Relaxed structures from a DFT study of MoCp2Cl2 adsorbed on Mo(110) precovered with 9.1 O per nm²

They can include metastable forms and reference structures, such as a clean host or a free molecule. Learned potentials proposed many of the starting structures, and made any amorphous part.

A slab (C10Cl2H10Mo101O16), relaxed in rev-vdW-DF2 with the first 50 atoms held:
139
Lattice="13.6343 0 0 -4.5448 12.8545 0 0 0 27.5" pbc="T T F"
Mo 0 0 6
Mo 2.727 0 6
Mo 5.454 0 6
Mo 8.181 0 6
Mo 10.907 0 6
Mo -0.909 2.571 6
Mo 1.818 2.571 6
Mo 4.545 2.571 6
Mo 7.272 2.571 6
Mo 9.998 2.571 6
Mo -1.818 5.142 6
Mo 0.909 5.142 6
Mo 3.636 5.142 6
Mo 6.363 5.142 6
Mo 9.089 5.142 6
Mo -2.727 7.713 6
Mo 0 7.713 6
Mo 2.727 7.713 6
Mo 5.454 7.713 6
Mo 8.181 7.713 6
Mo -3.636 10.284 6
Mo -0.909 10.284 6
Mo 1.818 10.284 6
Mo 4.545 10.284 6
Mo 7.272 10.284 6
Mo 0.909 1.286 8.226
Mo 3.636 1.286 8.226
Mo 6.363 1.286 8.226
Mo 9.089 1.286 8.226
Mo 11.816 1.286 8.226
Mo 0 3.856 8.226
Mo 2.727 3.856 8.226
Mo 5.454 3.856 8.226
Mo 8.181 3.856 8.226
Mo 10.907 3.856 8.226
Mo -0.909 6.427 8.226
Mo 1.818 6.427 8.226
Mo 4.545 6.427 8.226
Mo 7.272 6.427 8.226
Mo 9.999 6.427 8.226
Mo -1.818 8.998 8.226
Mo 0.909 8.998 8.226
Mo 3.636 8.998 8.226
Mo 6.363 8.998 8.226
Mo 9.089 8.998 8.226
Mo -2.727 11.569 8.226
Mo 0 11.569 8.226
Mo 2.727 11.569 8.226
Mo 5.454 11.569 8.226
Mo 8.181 11.569 8.226
Mo 1.82 2.562 10.427
Mo 0.92 5.126 10.395
Mo -2.731 7.748 10.449
Mo -0.918 10.267 10.422
Mo -1.809 12.821 10.447
Mo 0.004 0.024 10.482
Mo 8.16 0.002 10.463
Mo 10.9 0.066 10.476
Mo 4.548 2.505 10.472
Mo -0.896 2.601 10.461
Mo 7.269 2.571 10.468
Mo 9.985 2.645 10.476
Mo 3.653 5.093 10.496
Mo 6.356 5.143 10.459
Mo -1.814 5.166 10.45
Mo 9.074 5.216 10.461
Mo -0.017 7.699 10.463
Mo 2.719 7.656 10.472
Mo 5.436 7.718 10.472
Mo 8.175 7.789 10.466
Mo 1.807 10.217 10.469
Mo -3.638 10.316 10.473
Mo 4.531 10.287 10.451
Mo 7.236 10.347 10.489
Mo 0.91 12.785 10.466
Mo 0.929 1.252 12.648
Mo -0.005 3.808 12.623
Mo -0.877 6.324 12.568
Mo 4.668 6.282 12.646
Mo -1.819 8.936 12.64
Mo 0.877 8.994 12.649
Mo 6.2 9.223 12.644
Mo -2.717 11.502 12.638
Mo 6.447 0.993 12.672
Mo 3.648 1.274 12.669
Mo 11.735 1.388 12.727
Mo 8.991 1.629 12.683
Mo 5.565 3.558 12.664
Mo 2.734 3.847 12.675
Mo 10.817 3.94 12.686
Mo 8.085 4.231 12.677
Mo 1.774 6.363 12.68
Mo 9.998 6.496 12.721
Mo 7.264 6.734 12.69
Mo 3.573 8.748 12.716
Mo 8.985 9.079 12.691
Mo 2.867 11.277 12.658
Mo -0.019 11.551 12.677
Mo 5.374 11.954 12.668
Mo 8.145 11.638 12.771
O 8.139 0.016 13.717
O 7.213 2.623 13.716
O 6.274 5.256 13.704
O 4.588 10.232 13.681
O -0.368 2.249 13.849
O 3.192 5.469 13.828
O 4.937 0.307 13.89
O 10.45 2.37 13.931
O 4.014 2.867 13.884
O 9.603 4.896 13.947
O -2.083 7.251 13.851
O 8.655 7.481 13.927
O 2.158 7.949 13.884
O 7.645 9.989 13.885
O -3.976 12.511 13.86
O 6.811 12.609 13.943
Cl -2.627 10.021 14.801
Cl 0.69 10.383 14.855
H -0.031 7.676 15.41
H -2.569 12.614 15.795
H 4.63 0.058 15.949
H -2.582 7.537 16.198
C -0.399 7.966 16.392
C -1.946 12.316 16.638
C -0.539 12.48 16.73
C -1.755 7.876 16.818
Mo -1.004 10.147 16.821
C 0.402 8.482 17.466
H 1.483 8.585 17.472
C -2.411 11.647 17.807
C -0.089 11.913 17.954
C -1.835 8.4 18.126
H -3.447 11.43 18.051
H 0.931 11.923 18.326
C -0.499 8.749 18.54
C -1.259 11.425 18.639
H -2.739 8.494 18.721
H -0.212 9.109 19.522
H -1.286 11.021 19.645

A slab (C10Cl2H10Mo101O16), relaxed in rev-vdW-DF2 with the first 50 atoms held:
139
Lattice="13.6343 0 0 -4.5448 12.8545 0 0 0 27.5" pbc="T T F"
Mo 0 0 6
Mo 2.727 0 6
Mo 5.454 0 6
Mo 8.181 0 6
Mo 10.907 0 6
Mo -0.909 2.571 6
Mo 1.818 2.571 6
Mo 4.545 2.571 6
Mo 7.272 2.571 6
Mo 9.998 2.571 6
Mo -1.818 5.142 6
Mo 0.909 5.142 6
Mo 3.636 5.142 6
Mo 6.363 5.142 6
Mo 9.089 5.142 6
Mo -2.727 7.713 6
Mo 0 7.713 6
Mo 2.727 7.713 6
Mo 5.454 7.713 6
Mo 8.181 7.713 6
Mo -3.636 10.284 6
Mo -0.909 10.284 6
Mo 1.818 10.284 6
Mo 4.545 10.284 6
Mo 7.272 10.284 6
Mo 0.909 1.286 8.226
Mo 3.636 1.286 8.226
Mo 6.363 1.286 8.226
Mo 9.089 1.286 8.226
Mo 11.816 1.286 8.226
Mo 0 3.856 8.226
Mo 2.727 3.856 8.226
Mo 5.454 3.856 8.226
Mo 8.181 3.856 8.226
Mo 10.907 3.856 8.226
Mo -0.909 6.427 8.226
Mo 1.818 6.427 8.226
Mo 4.545 6.427 8.226
Mo 7.272 6.427 8.226
Mo 9.999 6.427 8.226
Mo -1.818 8.998 8.226
Mo 0.909 8.998 8.226
Mo 3.636 8.998 8.226
Mo 6.363 8.998 8.226
Mo 9.089 8.998 8.226
Mo -2.727 11.569 8.226
Mo 0 11.569 8.226
Mo 2.727 11.569 8.226
Mo 5.454 11.569 8.226
Mo 8.181 11.569 8.226
Mo 1.816 2.561 10.412
Mo 7.272 2.573 10.445
Mo -1.803 5.148 10.448
Mo 0.887 5.143 10.432
Mo -2.718 7.722 10.446
Mo -0.013 7.716 10.45
Mo -0.901 10.263 10.446
Mo 4.533 10.285 10.448
Mo 9.984 10.315 10.442
Mo -1.801 12.825 10.437
Mo 0.011 0.014 10.482
Mo 8.17 0.007 10.461
Mo 10.91 0.047 10.474
Mo 4.537 2.524 10.462
Mo -0.895 2.588 10.473
Mo 9.996 2.621 10.462
Mo 3.631 5.11 10.498
Mo 6.356 5.149 10.461
Mo 9.076 5.178 10.491
Mo 2.709 7.678 10.475
Mo 5.43 7.722 10.459
Mo 8.175 7.77 10.466
Mo 1.825 10.25 10.465
Mo 7.234 10.331 10.493
Mo 0.929 12.814 10.493
Mo 0.947 1.224 12.644
Mo 6.496 1.215 12.646
Mo 1.822 6.352 12.64
Mo -1.856 8.99 12.573
Mo 6.198 9.134 12.65
Mo -2.689 11.513 12.624
Mo 3.636 1.296 12.66
Mo 11.778 1.353 12.719
Mo 9.098 1.56 12.684
Mo 5.482 3.663 12.668
Mo 0.022 3.796 12.659
Mo 2.684 3.839 12.669
Mo 10.857 3.927 12.706
Mo 8.076 3.998 12.675
Mo 4.628 6.325 12.667
Mo -0.95 6.351 12.724
Mo 9.941 6.457 12.658
Mo 7.204 6.664 12.685
Mo 3.548 8.789 12.717
Mo 0.87 8.996 12.711
Mo 9.034 9.013 12.675
Mo 2.853 11.323 12.657
Mo 0.019 11.592 12.684
Mo 5.421 11.899 12.663
Mo 8.165 11.584 12.759
O 8.055 0.107 13.718
O 4.595 10.239 13.692
O 5.036 0.402 13.822
O 6.268 5.207 13.759
O 3.184 5.455 13.827
O -0.579 7.986 13.803
O -3.968 12.467 13.849
O -0.319 2.182 13.862
O 10.464 2.313 13.947
O 4.054 2.891 13.86
O -1.289 4.76 13.896
O 9.478 4.865 13.867
O 8.629 7.408 13.883
O 2.155 7.926 13.894
O 7.667 9.919 13.858
O 6.856 12.564 13.935
Cl -2.599 10 14.839
Cl 0.787 10.526 14.894
H -2.44 12.667 15.58
H 4.731 0.199 15.928
H -1.865 7.482 15.879
H 0.776 7.901 15.865
C -1.877 12.425 16.479
C -1.299 7.939 16.686
C 0.103 8.159 16.679
C -0.488 12.639 16.677
Mo -0.938 10.293 16.825
C -2.425 11.806 17.644
H -3.475 11.588 17.817
C -1.847 8.475 17.883
C 0.467 8.831 17.88
C -0.129 12.133 17.952
H -2.886 8.419 18.193
H 1.477 9.083 18.191
H 0.86 12.175 18.4
C -0.74 8.995 18.644
C -1.339 11.655 18.571
H -1.436 11.324 19.598
H -0.789 9.357 19.664

A slab (C10Cl2H10Mo101O16), relaxed in rev-vdW-DF2 with the first 50 atoms held:
139
Lattice="13.6343 0 0 -4.5448 12.8545 0 0 0 27.5" pbc="T T F"
Mo 0 0 6
Mo 2.727 0 6
Mo 5.454 0 6
Mo 8.181 0 6
Mo 10.907 0 6
Mo -0.909 2.571 6
Mo 1.818 2.571 6
Mo 4.545 2.571 6
Mo 7.272 2.571 6
Mo 9.998 2.571 6
Mo -1.818 5.142 6
Mo 0.909 5.142 6
Mo 3.636 5.142 6
Mo 6.363 5.142 6
Mo 9.089 5.142 6
Mo -2.727 7.713 6
Mo 0 7.713 6
Mo 2.727 7.713 6
Mo 5.454 7.713 6
Mo 8.181 7.713 6
Mo -3.636 10.284 6
Mo -0.909 10.284 6
Mo 1.818 10.284 6
Mo 4.545 10.284 6
Mo 7.272 10.284 6
Mo 0.909 1.286 8.226
Mo 3.636 1.286 8.226
Mo 6.363 1.286 8.226
Mo 9.089 1.286 8.226
Mo 11.816 1.286 8.226
Mo 0 3.856 8.226
Mo 2.727 3.856 8.226
Mo 5.454 3.856 8.226
Mo 8.181 3.856 8.226
Mo 10.907 3.856 8.226
Mo -0.909 6.427 8.226
Mo 1.818 6.427 8.226
Mo 4.545 6.427 8.226
Mo 7.272 6.427 8.226
Mo 9.999 6.427 8.226
Mo -1.818 8.998 8.226
Mo 0.909 8.998 8.226
Mo 3.636 8.998 8.226
Mo 6.363 8.998 8.226
Mo 9.089 8.998 8.226
Mo -2.727 11.569 8.226
Mo 0 11.569 8.226
Mo 2.727 11.569 8.226
Mo 5.454 11.569 8.226
Mo 8.181 11.569 8.226
Mo 4.528 2.57 10.413
Mo 0.899 5.167 10.447
Mo 1.835 10.249 10.438
Mo 0.901 12.853 10.441
Mo 2.724 0.045 10.456
Mo 10.879 0.022 10.472
Mo -0.026 0.084 10.462
Mo 7.269 2.511 10.463
Mo 1.81 2.616 10.458
Mo 9.974 2.58 10.465
Mo 12.694 2.649 10.465
Mo 3.647 5.103 10.48
Mo 6.391 5.07 10.47
Mo -1.831 5.225 10.46
Mo 9.067 5.154 10.46
Mo 0.008 7.737 10.473
Mo 2.746 7.667 10.461
Mo 5.456 7.653 10.455
Mo 8.152 7.712 10.475
Mo -2.742 7.8 10.459
Mo 4.533 10.226 10.451
Mo -0.903 10.325 10.474
Mo 7.245 10.301 10.464
Mo -3.659 10.367 10.45
Mo 3.639 12.788 10.47
Mo 6.312 1.209 12.573
Mo 2.697 3.741 12.625
Mo 4.671 6.362 12.648
Mo 6.491 8.698 12.646
Mo 0.868 8.977 12.64
Mo -0.029 11.523 12.641
Mo 9.072 1.013 12.7
Mo 3.577 1.236 12.653
Mo 0.766 1.395 12.674
Mo 11.645 1.676 12.689
Mo 8.243 3.591 12.683
Mo 5.411 3.73 12.694
Mo -0.058 3.954 12.731
Mo 10.785 4.269 12.669
Mo 1.832 6.404 12.676
Mo -0.949 6.535 12.739
Mo 9.899 6.846 12.664
Mo 3.627 8.915 12.743
Mo -1.918 9.13 12.721
Mo 8.993 9.422 12.674
Mo 5.506 11.269 12.659
Mo 2.708 11.47 12.672
Mo -2.846 11.708 12.701
Mo 8.034 11.955 12.688
Mo 7.337 6.122 12.753
O 10.807 0.06 13.698
O 9.896 2.627 13.69
O 9.146 5.18 13.687
O 8.187 7.795 13.68
O 7.196 10.322 13.695
O -1.327 12.494 13.842
O 7.526 0.256 13.866
O -0.502 2.347 13.913
O -1.398 4.913 13.916
O 3.298 7.292 13.851
O 0.553 7.386 13.863
O -2.292 7.509 13.923
O -0.386 9.932 13.859
O -3.223 10.092 13.934
O 4.047 10.497 13.891
O -4.122 12.694 13.93
H 5.917 2.913 14.44
C 4.985 5.061 14.534
Cl 1.617 4.535 14.764
C 5.835 6.244 14.832
H 3.934 5.244 14.914
C 5.704 3.873 15.097
H 5.387 7.18 15.178
H 4.799 0.644 15.255
H 2.087 0.852 15.535
C 7.009 5.743 15.53
Mo 3.687 3.438 15.726
C 6.936 4.385 15.697
H 7.812 6.387 15.888
C 4.267 1.232 15.998
C 2.842 1.356 16.13
H 7.706 3.75 16.137
C 4.884 1.941 17.076
Cl 3.478 5.327 17.241
H 5.952 2.025 17.26
C 2.603 2.175 17.278
H 1.63 2.5 17.64
C 3.861 2.501 17.869
H 4.006 3.139 18.735

A slab (C10Cl2H10Mo101O16), relaxed in rev-vdW-DF2 with the first 50 atoms held:
139
Lattice="13.6343 0 0 -4.5448 12.8545 0 0 0 27.5" pbc="T T F"
Mo 0 0 6
Mo 2.727 0 6
Mo 5.454 0 6
Mo 8.181 0 6
Mo 10.907 0 6
Mo -0.909 2.571 6
Mo 1.818 2.571 6
Mo 4.545 2.571 6
Mo 7.272 2.571 6
Mo 9.998 2.571 6
Mo -1.818 5.142 6
Mo 0.909 5.142 6
Mo 3.636 5.142 6
Mo 6.363 5.142 6
Mo 9.089 5.142 6
Mo -2.727 7.713 6
Mo 0 7.713 6
Mo 2.727 7.713 6
Mo 5.454 7.713 6
Mo 8.181 7.713 6
Mo -3.636 10.284 6
Mo -0.909 10.284 6
Mo 1.818 10.284 6
Mo 4.545 10.284 6
Mo 7.272 10.284 6
Mo 0.909 1.286 8.226
Mo 3.636 1.286 8.226
Mo 6.363 1.286 8.226
Mo 9.089 1.286 8.226
Mo 11.816 1.286 8.226
Mo 0 3.856 8.226
Mo 2.727 3.856 8.226
Mo 5.454 3.856 8.226
Mo 8.181 3.856 8.226
Mo 10.907 3.856 8.226
Mo -0.909 6.427 8.226
Mo 1.818 6.427 8.226
Mo 4.545 6.427 8.226
Mo 7.272 6.427 8.226
Mo 9.999 6.427 8.226
Mo -1.818 8.998 8.226
Mo 0.909 8.998 8.226
Mo 3.636 8.998 8.226
Mo 6.363 8.998 8.226
Mo 9.089 8.998 8.226
Mo -2.727 11.569 8.226
Mo 0 11.569 8.226
Mo 2.727 11.569 8.226
Mo 5.454 11.569 8.226
Mo 8.181 11.569 8.226
Mo -0.879 2.574 10.446
Mo 1.799 2.577 10.427
Mo -1.809 5.144 10.449
Mo 0.905 5.142 10.426
Mo 5.432 7.723 10.445
Mo 10.89 7.727 10.442
Mo -0.912 10.282 10.416
Mo 4.544 10.275 10.43
Mo -1.804 12.836 10.436
Mo 0.025 0.003 10.476
Mo 8.18 0.003 10.481
Mo 10.926 0.032 10.456
Mo 4.52 2.553 10.465
Mo 7.267 2.568 10.46
Mo 10.014 2.595 10.476
Mo 3.63 5.128 10.489
Mo 6.352 5.141 10.476
Mo 9.063 5.161 10.477
Mo -0.019 7.714 10.462
Mo 2.716 7.692 10.455
Mo 8.157 7.742 10.479
Mo -3.63 10.293 10.477
Mo 1.818 10.259 10.486
Mo 7.249 10.313 10.493
Mo 0.921 12.83 10.49
Mo 0.942 1.263 12.646
Mo 3.629 1.327 12.648
Mo 6.414 1.256 12.642
Mo 2.726 3.856 12.639
Mo 10.856 3.865 12.636
Mo -0.939 6.382 12.568
Mo 0.861 9.058 12.647
Mo -2.664 11.506 12.637
Mo 2.924 11.46 12.643
Mo 5.534 11.81 12.628
Mo 11.804 1.333 12.687
Mo 0.015 3.819 12.728
Mo 5.498 3.778 12.747
Mo 8.122 3.931 12.65
Mo 1.734 6.411 12.704
Mo 4.518 6.396 12.652
Mo 9.992 6.423 12.714
Mo 7.176 6.584 12.702
Mo 3.558 8.842 12.684
Mo -1.827 8.934 12.67
Mo 8.962 8.986 12.653
Mo 6.194 9.087 12.673
Mo -0.018 11.604 12.671
Mo 9.069 1.413 12.781
Mo 8.226 11.578 12.764
O 4.56 10.304 13.706
O 7.755 0.281 13.839
O 4.978 0.41 13.823
O 6.732 4.925 13.844
O 3.167 5.49 13.832
O -0.355 2.205 13.888
O 10.471 2.286 13.897
O 4.06 2.927 13.864
O 9.546 4.77 13.851
O 0.318 5.469 13.894
O -2.174 7.276 13.873
O 8.621 7.383 13.883
O 2.137 8.043 13.881
O 7.661 9.918 13.861
O -3.935 12.495 13.853
O 6.882 12.545 13.923
Cl -2.57 10.055 14.835
Cl 0.731 10.471 14.844
H 0.014 7.719 15.388
H -2.521 12.66 15.788
H 4.678 0.132 15.912
H -2.509 7.593 16.264
C -0.322 8.027 16.375
C -1.886 12.374 16.625
C -0.48 12.552 16.701
Mo -0.922 10.212 16.808
C -1.662 7.938 16.852
C 0.514 8.553 17.417
H 1.594 8.664 17.38
C -2.331 11.705 17.803
C -0.01 11.993 17.921
H -3.362 11.48 18.06
C -1.695 8.468 18.159
H 1.015 12.013 18.28
C -0.347 8.825 18.52
C -1.167 11.497 18.622
H -2.577 8.567 18.786
H -0.026 9.201 19.486
H -1.177 11.093 19.629

A slab (C10Cl2H10Mo101O16, net moment 0.7 μB), relaxed in rev-vdW-DF2 with the first 50 atoms held:
139
Lattice="13.6343 0 0 -4.5448 12.8545 0 0 0 27.5" pbc="T T F"
Mo 0 0 6
Mo 2.727 0 6
Mo 5.454 0 6
Mo 8.181 0 6
Mo 10.907 0 6
Mo -0.909 2.571 6
Mo 1.818 2.571 6
Mo 4.545 2.571 6
Mo 7.272 2.571 6
Mo 9.998 2.571 6
Mo -1.818 5.142 6
Mo 0.909 5.142 6
Mo 3.636 5.142 6
Mo 6.363 5.142 6
Mo 9.089 5.142 6
Mo -2.727 7.713 6
Mo 0 7.713 6
Mo 2.727 7.713 6
Mo 5.454 7.713 6
Mo 8.181 7.713 6
Mo -3.636 10.284 6
Mo -0.909 10.284 6
Mo 1.818 10.284 6
Mo 4.545 10.284 6
Mo 7.272 10.284 6
Mo 0.909 1.286 8.226
Mo 3.636 1.286 8.226
Mo 6.363 1.286 8.226
Mo 9.089 1.286 8.226
Mo 11.816 1.286 8.226
Mo 0 3.856 8.226
Mo 2.727 3.856 8.226
Mo 5.454 3.856 8.226
Mo 8.181 3.856 8.226
Mo 10.907 3.856 8.226
Mo -0.909 6.427 8.226
Mo 1.818 6.427 8.226
Mo 4.545 6.427 8.226
Mo 7.272 6.427 8.226
Mo 9.999 6.427 8.226
Mo -1.818 8.998 8.226
Mo 0.909 8.998 8.226
Mo 3.636 8.998 8.226
Mo 6.363 8.998 8.226
Mo 9.089 8.998 8.226
Mo -2.727 11.569 8.226
Mo 0 11.569 8.226
Mo 2.727 11.569 8.226
Mo 5.454 11.569 8.226
Mo 8.181 11.569 8.226
Mo 1.822 2.568 10.426
Mo 7.261 2.581 10.429
Mo -2.704 7.711 10.446
Mo -0.911 10.265 10.406
Mo 1.812 10.27 10.44
Mo 9.983 10.303 10.422
Mo -1.817 12.834 10.429
Mo -0.002 0.017 10.474
Mo 8.162 0.011 10.457
Mo 10.899 0.017 10.482
Mo 4.537 2.547 10.479
Mo -0.896 2.581 10.482
Mo 9.993 2.586 10.464
Mo -1.797 5.138 10.46
Mo 3.617 5.137 10.508
Mo 0.886 5.159 10.45
Mo 6.355 5.162 10.477
Mo 9.09 5.162 10.49
Mo -0.012 7.72 10.452
Mo 2.7 7.719 10.484
Mo 5.439 7.724 10.461
Mo 8.203 7.729 10.462
Mo 4.527 10.282 10.472
Mo 7.255 10.302 10.481
Mo 0.894 12.833 10.479
Mo -1.874 9.017 12.547
Mo 1.803 6.445 12.643
Mo 6.315 9.047 12.64
Mo -2.658 11.509 12.567
Mo -0.005 11.611 12.635
Mo 2.725 11.584 12.606
Mo 0.965 1.208 12.66
Mo 3.61 1.337 12.675
Mo 11.756 1.265 12.7
Mo 6.403 1.38 12.685
Mo 9.029 1.428 12.684
Mo 0.029 3.767 12.666
Mo 5.533 3.779 12.68
Mo 10.869 3.844 12.711
Mo 2.675 3.891 12.676
Mo 8.151 3.889 12.655
Mo 4.557 6.44 12.666
Mo 9.963 6.405 12.652
Mo 9.094 8.946 12.662
Mo 0.845 9.072 12.655
Mo 8.193 11.53 12.716
Mo 5.415 11.705 12.697
Mo -0.957 6.368 12.785
Mo 7.185 6.539 12.762
Mo 3.589 9.043 12.794
O 5.094 0.328 13.816
O 4.046 2.945 13.845
O 3.129 5.533 13.82
O -0.588 8.079 13.793
O 2.172 8.09 13.845
O -3.909 12.384 13.841
O 3.92 12.636 13.838
O -0.337 2.13 13.862
O 10.45 2.21 13.933
O -1.29 4.736 13.883
O 9.477 4.79 13.861
O 5.905 5.436 13.855
O 8.637 7.343 13.871
O 7.785 9.86 13.867
O 5.013 9.987 13.867
O 6.876 12.473 13.928
H 12.769 0.87 15.808
H 10.303 1.043 15.834
H 7.894 11.038 15.848
H 5.659 11.194 15.881
C 13.012 0.21 16.638
C 9.969 0.431 16.67
C 8.284 11.641 16.664
C 5.387 11.851 16.702
C -0.047 0.596 17.867
C 9.485 0.904 17.909
C 8.73 11.159 17.918
C 4.902 11.445 17.968
H 0.179 1.613 18.17
H 9.422 1.944 18.211
H 8.707 10.127 18.256
H 4.774 10.424 18.312
Mo 6.915 12.538 18.361
C 9.177 12.287 18.682
C 4.649 12.631 18.734
H -4.103 12.264 19.708
H 4.317 12.664 19.767
Cl 11.616 1.497 19.936
Cl 6.83 11.102 20.297

A slab (C10Cl2H10Mo101O16), relaxed in rev-vdW-DF2 with the first 50 atoms held:
139
Lattice="13.6343 0 0 -4.5448 12.8545 0 0 0 27.5" pbc="T T F"
Mo 0 0 6
Mo 2.727 0 6
Mo 5.454 0 6
Mo 8.181 0 6
Mo 10.907 0 6
Mo -0.909 2.571 6
Mo 1.818 2.571 6
Mo 4.545 2.571 6
Mo 7.272 2.571 6
Mo 9.998 2.571 6
Mo -1.818 5.142 6
Mo 0.909 5.142 6
Mo 3.636 5.142 6
Mo 6.363 5.142 6
Mo 9.089 5.142 6
Mo -2.727 7.713 6
Mo 0 7.713 6
Mo 2.727 7.713 6
Mo 5.454 7.713 6
Mo 8.181 7.713 6
Mo -3.636 10.284 6
Mo -0.909 10.284 6
Mo 1.818 10.284 6
Mo 4.545 10.284 6
Mo 7.272 10.284 6
Mo 0.909 1.286 8.226
Mo 3.636 1.286 8.226
Mo 6.363 1.286 8.226
Mo 9.089 1.286 8.226
Mo 11.816 1.286 8.226
Mo 0 3.856 8.226
Mo 2.727 3.856 8.226
Mo 5.454 3.856 8.226
Mo 8.181 3.856 8.226
Mo 10.907 3.856 8.226
Mo -0.909 6.427 8.226
Mo 1.818 6.427 8.226
Mo 4.545 6.427 8.226
Mo 7.272 6.427 8.226
Mo 9.999 6.427 8.226
Mo -1.818 8.998 8.226
Mo 0.909 8.998 8.226
Mo 3.636 8.998 8.226
Mo 6.363 8.998 8.226
Mo 9.089 8.998 8.226
Mo -2.727 11.569 8.226
Mo 0 11.569 8.226
Mo 2.727 11.569 8.226
Mo 5.454 11.569 8.226
Mo 8.181 11.569 8.226
Mo 0.036 0.009 10.428
Mo 10.92 0.018 10.449
Mo 4.563 2.504 10.446
Mo 10.017 2.606 10.438
Mo -1.822 5.164 10.446
Mo 5.484 7.69 10.436
Mo 8.167 7.765 10.441
Mo 1.851 10.214 10.441
Mo 4.575 10.256 10.441
Mo 7.281 10.336 10.441
Mo -1.804 12.823 10.444
Mo 3.69 12.825 10.44
Mo -0.908 2.581 10.462
Mo 1.823 2.553 10.468
Mo 7.309 2.551 10.52
Mo 0.907 5.131 10.475
Mo 3.652 5.082 10.459
Mo 6.396 5.125 10.472
Mo 9.061 5.186 10.517
Mo 0.013 7.689 10.46
Mo 2.764 7.657 10.48
Mo 10.897 7.72 10.483
Mo -0.906 10.239 10.451
Mo 9.989 10.279 10.457
Mo 0.946 12.785 10.465
Mo 11.934 1.339 12.636
Mo 9.267 1.411 12.635
Mo 9.968 6.507 12.631
Mo 3.77 8.731 12.607
Mo -1.798 9.05 12.627
Mo 6.436 9.263 12.633
Mo 0.151 11.505 12.636
Mo -2.603 11.624 12.644
Mo 8.269 11.738 12.597
Mo 6.563 0.995 12.72
Mo 3.749 1.169 12.705
Mo 1.038 1.305 12.651
Mo 5.454 3.49 12.678
Mo 2.783 3.741 12.737
Mo 0.048 3.859 12.711
Mo 10.925 3.934 12.667
Mo 4.624 6.07 12.662
Mo 1.889 6.312 12.728
Mo -0.911 6.439 12.725
Mo 7.198 6.699 12.679
Mo 0.942 8.908 12.726
Mo 9.04 9.053 12.717
Mo 2.828 11.258 12.652
Mo 5.421 11.696 12.762
Mo 8.005 4.066 12.895
O 6.439 5.103 13.703
O 5.435 7.731 13.659
O 3.646 12.831 13.727
O 9.436 3.047 13.796
O 5.069 0.212 13.888
O 2.271 0.349 13.902
O 6.818 2.62 13.873
O 1.316 2.869 13.908
O 12.208 2.903 13.861
O 3.209 5.366 13.931
O 0.413 5.497 13.905
O 11.249 5.578 13.86
O 2.345 7.986 13.861
O -0.516 8.077 13.865
O 1.426 10.545 13.887
O 4.066 2.771 13.952
H 9.383 11.387 14.338
C 7.568 9.974 14.491
C 6.111 10.427 14.648
Cl -2.226 10.173 14.848
C 8.375 11.204 14.832
Cl 8.991 7.165 14.878
C 6.121 11.859 14.916
C 7.485 12.346 14.904
H 5.411 9.777 15.182
H 12.322 0.463 15.314
H 7.569 9.108 15.369
H 5.308 12.358 15.448
Mo 9.244 9.467 15.907
C 8.351 10.212 17.746
C 9.716 10.689 17.727
H -3.596 11.726 17.668
H -1.972 9.567 17.82
H 7.455 10.83 17.757
H 7.547 8.101 17.942
C 9.779 8.388 17.924
C 8.399 8.771 17.858
C -3.059 9.55 17.851
H 10.155 7.368 17.957
